F-terminated bixbyite Y$_{2}$O$_{3}$(111) (3.1 F nm⁻²), ligand transfer F* + BCl3 → Cl* + BFCl2, which hands Cl to a top Y atom (originally bonded to 3 O and 3 F), 1.94 nm² cell by r2SCAN+rVV10 => d(Cl–Y) of the new bond in the product 2.78 Å